First-principles data

* monoclinic hafnium(IV) oxide (P2$_1$/c), vacancy on the O sublattice complexed with a Si atom occupying a Hf lattice site (V$_{O}$–Si$_{Hf}$), in its lowest form at each charge: DD-r2SCAN (remark: the supercell may bias an open shell's anisotropy; not checked against measurements) algebraically smallest eigenvalue of P$_{ij}$, the elastic dipole tensor, in the -1 charge state with E$_F$ at the valence-band edge (positive if the crystal expands) -2.3 eV, intermediate principal component of the defect elastic dipole in charge state -1, Fermi energy at the valence-band maximum, positive for a defect that expands the host 4.4 eV, largest eigenvalue of the defect force-dipole tensor at charge -1, with the Fermi level at the valence band edge (positive when the defect expands the lattice) 9.8 eV
* aluminium nitride (AlN), Re atom occupying an Al lattice site (Re$_{Al}$), in its lowest form at each charge: DFT-r2SCAN (remark: not checked against measurements) algebraically smallest eigenvalue of P$_{ij}$, the elastic dipole tensor, in the +2 charge state with E$_F$ at the valence-band edge (positive if the crystal expands) 2.5 eV, intermediate principal component of the defect elastic dipole in charge state +2, Fermi energy at the valence-band maximum, positive for a defect that expands the host 2.5 eV, largest eigenvalue of the defect force-dipole tensor at charge +2, with the Fermi level at the valence band edge (positive when the defect expands the lattice) 15.0 eV
* zinc-blende carborundum, vacancy on the C sublattice complexed with a vacancy on the C sublattice (V$_{C}$–V$_{C}$), in its lowest form at each charge: DFT-r2SCAN (remark: not checked against measurements) algebraically smallest eigenvalue of P$_{ij}$, the elastic dipole tensor, in the +1 charge state with E$_F$ at the valence-band edge (positive if the crystal expands) -24.6 eV, intermediate principal component of the defect elastic dipole in charge state +1, Fermi energy at the valence-band maximum, positive for a defect that expands the host -1.4 eV, largest eigenvalue of the defect force-dipole tensor at charge +1, with the Fermi level at the valence band edge (positive when the defect expands the lattice) 15.0 eV
* elemental silicon (Si), Co interstitial complexed with a substitutional In impurity (Co$_{i}$–In$_{Si}$), in its lowest form at each charge: DD-r2SCAN lowest principal value of the force dipole tensor at defect charge q = 0 (positive when it dilates the crystal) 7.2 eV, median of the three elastic dipole tensor eigenvalues for the defect with charge 0 (positive when the crystal tends to expand) 7.2 eV, largest principal value of the elastic dipole tensor in charge state 0 (positive for lattice expansion) 11.1 eV
* alpha-aluminum(III) oxide, H interstitial complexed with a Mg atom occupying an Al lattice site (H$_{i}$–Mg$_{Al}$), in its lowest form at each charge: DD-r2SCAN (remark: not checked against measurements) lowest principal value of the force dipole tensor at defect charge q = 0 (positive when it dilates the crystal) 6.2 eV, median of the three elastic dipole tensor eigenvalues for the defect with charge 0 (positive when the crystal tends to expand) 12.2 eV, largest principal value of the elastic dipole tensor in charge state 0 (positive for lattice expansion) 13.1 eV
* monoclinic gallium sesquioxide, Ti atom occupying a Ga lattice site (Ti$_{Ga}$), in its lowest form at each charge: DFT-r2SCAN (remark: the supercell may bias an open shell's anisotropy; not checked against measurements) lowest principal value of the force dipole tensor at defect charge q = 0 (positive when it dilates the crystal) 3.3 eV, median of the three elastic dipole tensor eigenvalues for the defect with charge 0 (positive when the crystal tends to expand) 3.5 eV, largest principal value of the elastic dipole tensor in charge state 0 (positive for lattice expansion) 5.7 eV